Task: estimate the r2SCAN+rVV10 result for a C atom (in C9H21O3Ti; bonded to H, O and 2 C; one of 3 alike) of the adsorbed product of the step O-H* + Ti(OiPr)4 → O-Ti(OiPr)3* + iPrOH on hydroxylated monoclinic HfO2 (001) facet with 7.6 μ-OH groups per nm² (surface coverage 0.95 nm⁻²) (remark: the product may have lower forms).
Answer: bond length C-H 1.10 Å, bond length C-O 1.41 Å, bond length C-C 1.52 Å and height above the adsorbate-free surface's top heavy atom 2.8 Å

Task: estimate the r2SCAN+rVV10 result for a C atom (bonded to 3 H and N; the lower in binding energy of 2 such) of intact adsorbed 1,3-dimethylimidazol-2-ylidene on hydroxylated monoclinic ZrO2 (-111) facet with 4.5 μ-OH groups per nm² (surface coverage 0.75 nm⁻²) (remark: a bond of the surface opens).
Answer: bond length C-H 1.09 Å, bond length C-N 1.46 Å and height above the adsorbate-free surface's top heavy atom 1.7 Å

Q: What does r2SCAN+rVV10 give for a C atom (bonded to H and 2 C, and to Pt of the surface; one of 5 alike) of intact adsorbed aniline on clean (111) surface of platinum (surface coverage 0.94 nm⁻²)?
A: The bond length C-H is 1.09 Å, the shortest bond length C-C is 1.47 Å, the longest bond length C-C is 1.48 Å, the bond length C-Pt (to the surface) is 2.14 Å and the height above the adsorbate-free surface's top heavy atom is 2.1 Å.

Task: estimate the r2SCAN+rVV10 result for a C atom (in C4H10AlO; bonded to 3 H and Al) of the adsorbed product of the step AlMe2(OiPr) → AlMe(OiPr)* + Me* on clean (111) surface of aluminum (surface coverage 0.91 nm⁻²) (remark: the product may have lower forms).
Answer: bond length C-H 1.09 Å, bond length C-Al 1.95 Å and height above the adsorbate-free surface's top heavy atom 3.9 Å

Q: What does r2SCAN+rVV10 give for a C atom (bonded to 3 H and Si; one of 3 alike) of intact adsorbed SiMe3Cl on bare Si0.5Ge0.5(100) in the p(2×2) buckled-dimer reconstruction (surface coverage 0.82 nm⁻²) (remark: one random arrangement of the alloy; at best metastable, as a reacted form is lower)?
A: The bond length C-H is 1.09 Å, the bond length C-Si is 1.85 Å and the height above the adsorbate-free surface's top heavy atom is 3.0 Å.

Q: What does r2SCAN+rVV10 give for a C atom (in C8H20N2OTa; bonded to 2 H, N and C; C-N 1.47 Å, C-C 1.52 Å) of the adsorbed product of the step O-Ta(NtBu)(NEt2)2* + H2O → O-Ta(NtBu)(NEt2)(OH)* + HNEt2 (earlier: Ta(NtBu)(NEt2)3 binds at O-H and loses NEt2 as HNEt2) on amorphous Ta2O5 with a surface OH density of 4.7 nm⁻² (surface coverage 0.79 nm⁻²) (remark: one small patch, and a learned potential made the glass; the surface is metastable, as it has a lower form; the product may have lower forms)?
A: The bond length C-H is 1.10 Å and the height above the adsorbate-free surface's top heavy atom is 1.3 Å.

Q: What does r2SCAN+rVV10 give for a C atom (in C4H10Al; bonded to 3 H and C; one of 2 alike) of reacted AlEt3 (split into C4H10AlF (with F from the slab, on F) and C2H5 (on Si)) on F-terminated Si(100)-(2×1) (one F per dimer atom) (surface coverage 0.85 nm⁻²) (remark: other products may be lower)?
A: The bond length C-H is 1.09 Å, the bond length C-C is 1.54 Å and the height above the adsorbate-free surface's top heavy atom is 2.2 Å.

Q: What does r2SCAN+rVV10 give for a C atom (bonded to H, 2 C and Co; one of 5 alike) of intact adsorbed CoCp(CO)2 on clean (101) face of TiO2 in the anatase structure (surface coverage 0.86 nm⁻²)?
A: The bond length C-H is 1.08 Å, the shortest bond length C-C is 1.41 Å, the longest bond length C-C is 1.44 Å, the bond length C-Co is 2.10 Å and the height above the adsorbate-free surface's top heavy atom is 2.7 Å.

Task: estimate the r2SCAN+rVV10 result for a C atom (bonded to H, O and 2 C) of intact adsorbed AlMe2(OiPr) on F-terminated amorphous Al2O3 (7.2 F nm⁻²) (surface coverage 0.90 nm⁻²) (remark: one small patch, and a learned potential made the glass; the surface is metastable, as it has a lower form; a bond of the surface opens).
Answer: bond length C-H 1.10 Å, bond length C-O 1.48 Å, shortest bond length C-C 1.51 Å, longest bond length C-C 1.52 Å and height above the adsorbate-free surface's top heavy atom 1.2 Å

Q: What does r2SCAN+rVV10 give for a C atom (bonded to H and 2 C, and to 3 Mo of the surface) of intact adsorbed MgCp2 on clean (110) surface of molybdenum (surface coverage 0.89 nm⁻²) (remark: partly dissociated, with a bond stretched by over 18%)?
A: The bond length C-H is 1.16 Å, the shortest bond length C-C is 1.47 Å, the longest bond length C-C is 1.48 Å, the shortest bond length C-Mo (to the surface) is 2.35 Å, the longest bond length C-Mo (to the surface) is 2.60 Å and the height above the adsorbate-free surface's top heavy atom is 1.9 Å.

Q: What does r2SCAN+rVV10 give for a C atom (in C5HF6O2; bonded to H and 2 C) of reacted hexafluoroacetylacetone (enol) (split into C5HF6O2 (on Sn) and H (on O)) on bare rutile SnO2(110) (coverage 0.78 per nm²) (remark: other products may be lower)?
A: The bond length C-H is 1.08 Å, the shortest bond length C-C is 1.38 Å, the longest bond length C-C is 1.39 Å and the height above the adsorbate-free surface's top heavy atom is 2.0 Å.

Task: estimate the r2SCAN+rVV10 result for a C atom (in C3H7Cl2Si; bonded to 2 H, C and Si) of reacted Si(nPr)Cl3 (split into C3H7Cl2Si (on Cu and O) and Cl (on Cu)) on bare Cu2O(111) (coverage 0.81 per nm²) (remark: another termination may be more stable; the surface is metastable, as it has a lower form; includes a rearrangement of the slab; other products may be lower).
Answer: bond length C-H 1.10 Å, bond length C-C 1.54 Å, bond length C-Si 1.84 Å and height above the adsorbate-free surface's top heavy atom 2.9 Å